Simulation summary

triclinic Au3Ge2 (P-1)
functional: DFT-PBEsol
enthalpy of formation: 0.0 eV/atom

CdInGaO4 (Cm)
functional: DFT-HSE06
calculated largest gap near E_F: 2.022 eV
calculated energy separation between the highest filled and lowest empty states: 2.022 eV

rhombohedral nickel (Ni) (R-3m), neutral Ni_i, 27-atom cell
functional: DFT-r2SCAN
DOS within ~0.4 eV of E_F: 1.286 states/eV per atom
degree of spin polarisation around E_F: -73.97 %
M_tot per cell: 18.57 Bohr magnetons
highest spin magnetic moment among all atomic sites: 0.772 Bohr magnetons

tetragonal Ti2CuH2 (I4/mmm)
functional: r2SCAN+rVV10
DOS within ~0.4 eV of E_F: 0.642 states/eV per atom

rhombohedral MgPbS2 (R-3m)
functional: DFT-PBEsol
second-order elastic constant C13: 49.70 GPa
second-order elastic constant C33: 116.6 GPa
second-order elastic constant C44: 45.62 GPa
Poisson's ratio (Voigt–Reuss–Hill average): 0.276
polycrystalline longitudinal elastic wave velocity v_l: 4.501 km s⁻¹
shear sound speed (polycrystalline): 2.502 km s⁻¹

orthorhombic HfPdSi (Pnma), neutral Si_Pd, 24-atom cell, from the pure elements
functional: DFT-HSE06
remark: doubtful: it includes the strain energy of another functional's geometry
defect formation enthalpy ΔH_f: 2.3 eV

trigonal Y2CI2 (P-3m1), two-dimensional structure, 3 layers
functional: optB86b-vdW
electron affinity (EA): 4.8 eV

monoclinic MgZn5STe2Se3 (Pm)
functional: B1WC
calculated electronic band gap: 2.0 eV